Calculated properties

Calculations on the Σ3 (22-1)/(001)[1-10] asymmetric tilt grain boundary in fcc Au with DFT-r2SCAN (remark: not checked against measurements) yield a work of separation of 1.69 J/m^2.
With DFT-r2SCAN, we obtain for the Σ17 (410)[001] symmetric tilt grain boundary in fcc Cu (remark: not checked against measurements) a work of separation of 2.79 J/m^2.
Calculations on [1-210](20-21) STGB of hcp Os with DFT-PBEsol (remark: not checked against measurements) yield a work of separation of 6.71 J/m^2.
With DFT-r2SCAN, we obtain for the (20-23)[1-210] symmetric tilt grain boundary in AlB2-type TiB2 (remark: not checked against measurements; the cut leaves faces that lie above the crystal's plain ones) a work of separation of 4.96 J/m^2.
Calculations on the Σ53 (6-41)[11-2] symmetric tilt grain boundary in bcc Mo with DFT-PBEsol (remark: not checked against measurements) yield a work of separation of 4.66 J/m^2.
With DFT-HSE06, we obtain for the Σ3 (22-1)/(001)[1-10] asymmetric tilt grain boundary in diamond-cubic Si (remark: not checked against measurements) a work of separation of 2.61 J/m^2.
Calculations on the Σ75 (7-51)[11-2] symmetric tilt grain boundary in rock-salt HfN with RPBE (remark: not checked against measurements) yield a work of separation of 2.38 J/m^2.
With DFT-r2SCAN, we obtain for the Σ5 (110)/(7-10)[001] asymmetric tilt grain boundary in rock-salt TiN (remark: not checked against measurements; may depend on the cell's size) a work of separation of 1.89 J/m^2.
With RPBE, we obtain for the Σ = 11 (332) symmetrical tilt boundary about [1-10] in f.c.c. silver (remark: not checked against measurements) a work of separation of 0.87 J/m^2.
With DFT-PBEsol, we obtain for [1-100](11-27) STGB of hcp Ru (remark: not checked against measurements) a work of separation of 4.91 J/m^2.
With RPBE, we obtain for the Σ33 (225)[1-10] symmetric tilt grain boundary in fcc Al (remark: not checked against measurements; a lower structure may exist; the work of separation may be too high; may not be converged; the cut leaves faces that lie above the crystal's plain ones; may depend on the cell's size) a work of separation of 1.51 J/m^2.
With RPBE, we obtain for the Sigma 57 (445)[1-10] symmetrical tilt GB in tungsten with the bcc structure (remark: not checked against measurements) a work of separation of 4.39 J/m^2.
With RPBE, we obtain for the Σ5 (210)[001] symmetric tilt grain boundary in CsCl-type RuAl (remark: not checked against measurements) a work of separation of 3.23 J/m^2.
Calculations on the Σ41 (540)[001] symmetric tilt grain boundary in CsCl-type RhAl with RPBE (remark: not checked against measurements; a lower structure may exist) yield a work of separation of 2.36 J/m^2.
Calculations on the contact between (111)-oriented fcc Cu and (0001)-oriented hcp Ru with an interlayer of 6.8 N atoms per nm² (stacking from bottom to top, 13:12 coincidence cell, strain ≤ 1.4%, close-packed rows rotated by 16° from one crystal to the next) with DFT-r2SCAN (remark: this method missed its lab check; an idealized interface) yield a W_sep,min of 2.15 J/m^2.
Calculations on the fcc Ir(001)/O/fcc Ir(001) junction with 6.8 O atoms per nm² (listed in order from bottom to top, close-packed rows aligned in plane) with DFT-PBEsol (remark: the same calculation in r2SCAN missed its lab check; an idealized interface) yield a W_sep,min of 3.90 J/m^2.
Calculations on the (012) twin boundary of monoclinic HfO₂ with DFT-PBEsol (remark: not checked against measurements; a lower structure may exist; the cut leaves faces that lie above the crystal's plain ones; may depend on the cell's size; the boundary is a wide layer) yield a work of separation of 2.37 J/m^2.
With DFT-PBEsol, we obtain for the (312) twin boundary in β-Sn (remark: not checked against measurements; may depend on the cell's size) a work of separation of 1.00 J/m^2.
Calculations on the Σ9 (110) twist grain boundary in bcc Nb with DFT-r2SCAN (remark: not checked against measurements; the cut leaves faces that lie above the crystal's plain ones) yield a work of separation of 4.26 J/m^2.
With DFT-PBEsol, we obtain for the (211) twin boundary in rutile SnO2 (remark: not checked against measurements) a work of separation of 2.34 J/m^2.
Calculations on a symmetrical [1-10] tilt boundary on the (337) plane (Σ = 67) in f.c.c. rhodium with RPBE (remark: not checked against measurements; a lower structure may exist; the work of separation may be too high; may not be converged) yield a work of separation of 3.28 J/m^2.
Calculations on the Σ83 (119)[1-10] symmetric tilt grain boundary in rock-salt MgO with DFT-PBEsol (remark: not checked against measurements) yield a work of separation of 0.91 J/m^2.